Simulation summary

According to PBE+D3(BJ), TiReS3Se (space group P3m1) (remark: doubtful) has an electronic density of states near the Fermi level (within about 0.4 eV) of 0.545 states/eV per atom and a spin polarisation in the vicinity of the Fermi level of 14.26 %.